Calculated properties

crystal	case	method	remark	result
clean TiN(100) surface	ordered monolayer of the thiol C4H10S (R-SH → RS* + ½ H2, R = butyl), areal density 4.48 nm⁻², 2-molecule supercell	rev-vdW-DF2	-	number of gauche defects in the tails 0 per cell; ⟨N_bonds⟩ (molecule–surface) 2 per molecule; average length of the bonds between the molecule's sulfur and surface titanium 2.62 Å
alpha-AlF3	B at the Al position	r2SCAN	-	Q_Bader(B), q = 0 2.54 e; Q_Bader(B), q = -1 1.78 e
encounter complex of MoOCl4 and Si(NH2)(OSiH3)3 on the gas-phase pathway to Mo(NHSi(OSiH3)3)(OH)Cl4	singlet; second reactant: a molecular model of an amino group on oxide; surface modeled: silicon oxynitride	PBE0-D3(BJ)//ωB97X-D3(BJ)	not checked against measurements	relative enthalpy at 298 K (vs. separated reactants) -59.0 kJ/mol
a-In–Ga–Zn–O with cation ratio In:Ga:Zn = 5:1:6	O atom (of a hydroxyl; neighbours In at 2.16 Å (which has 6 O), Zn at 2.16 Å (5 O), Zn at 2.18 Å (5 O); H at 0.966 Å; 0.97 Å from the defect) at interstitial H (charge +1; as a hydroxyl; nearest metals Zn at 2.6 Å, Zn at 2.6 Å, In at 2.6 Å, Zn at 2.8 Å and Zn at 2.8 Å)	r2SCAN with a full core hole	such values missed their lab check; a learned potential made the glass; includes a lasting rearrangement of the glass	O K-edge onset energy relative to that of the same atom in the defect-free cell 1.32 eV; O K-edge XAS spectral centroid relative to that of the same atom in the absence of the defect 0.86 eV